aqueous conversion of [Cd(C3H4N2)(H2O)5]²⁺ (octahedral, singlet, ligand bound by 1 ring N, protonated at ring N) to [Cd(C3H4N2)(H2O)6]²⁺ (pentagonal bipyramidal, singlet, ligand bound by 1 ring N, protonated at ring N), balanced by liquid water; ligand, in any protonation state: pyrazole | r²SCAN-D4/SMD//B3LYP-D4 with no outer waters (remark: not checked against measurements) | standard Gibbs energy change at 25 °C 5.0 kJ/mol
CH3CH2OH* + F* → CH3CH2O* + HF* over Mo(110) at an F precoverage of 10.7 per nm², 1.12 nm² cell | optB88-vdW//rev-vdW-DF2 (remark: the same calculation in rev-vdW-DF2 missed its lab check on clean surfaces' barriers; an adsorbed state may be short-lived; the layer has a lower arrangement that the search missed) | reverse activation barrier from the separately adsorbed products 0.77 eV
amorphous InGaZnO4 (cooled at 270 K/ps), O atom (bonded to 1 In, 1 Ga and 2 Zn; to 1 In, 1 Ga and 1 Zn without the defect; 3.12 Å from the defect) at an O vacancy holding one H (charge -1; as H on metal; the missing O was bonded to 2 In and 2 Zn; nearest metals Zn at 1.9 Å, In at 2.0 Å, In at 2.5 Å, Zn at 2.8 Å and In at 3.5 Å) | LAK on r²SCAN geometries (remark: such values missed their lab check; a learned potential made the glass; metals trap two of the electrons, and in HSE06 such forms are almost never as stable as charge +1; includes a lasting rearrangement of the glass) | quadrupole coupling C_Q of ¹⁷O 2.71 MHz
an extra F atom in amorphous Ta4N5, in one cell, at the most stable site, with nearby atoms Ta 2.23, Ta 2.26, N 2.44, Ta 2.65, Ta 2.73 Å away, without zero-point energy | PBEsol on rescaled r²SCAN geometries (remark: not checked against measurements; a learned potential made the glass) | solution energy at the most stable site (per atom, from F2 gas) -3.98 eV